Computed values

With DFT-r2SCAN, we obtain for the (110) surface of LiIn (Pm-3m) (9.4 Å film) a surface energy of 0.44 J/m2.

Calculations on the (11-20) rhombohedral InGaS3 surface (#161) (12.7 Å film) with PBEsol+D3 (remark: doubtful: it includes the strain energy of another functional's geometry) yield a surface energy of 0.74 J/m2.

Calculations on the (100) orthorhombic NbMoSi4 surface (#65) (6.9 Å film) with DFT-PBEsol yield a computed band gap of 0.00 eV.

Calculations on the (001) surface of β-SbO2 (C2/c) (11.8 Å film) with PBE+rVV10L yield a work function of 5.32 eV.

Calculations on a neutral Se interstitial in PdSe2 (Pa-3) (24-atom cell, Pd-rich) with PET-OMAD-S (machine-learned potential) yield a formation energy of 3.20 eV.

Calculations on a vanadium atom occupying a tungsten lattice site in a sheet of WS2 (tungsten disulphide) (1 in 12) with DFT (LDA) (remark: doubtful) yield a net spin moment of the cell of 0.039 μB and a largest spin moment on one atom of 0.008 μB.

With DFT-PBE, we obtain for B_C (next to 1 Nb, 2 Ta and 3 Ti) in monoclinic Ti2NbTa2C5 (#12) (20% B) a density of states within about 0.4 eV of the Fermi level of 0.306 states/eV per atom.

With DFT-PBEsol, we obtain for the (11-20) surface of CdPb (P-6m2) (6.8 Å film) a mean distance to the nearest neighbour of 2.999 Å, a distance between the film's outermost nuclei of 4.710 Å and a shortest distance between two atoms of 2.888 Å.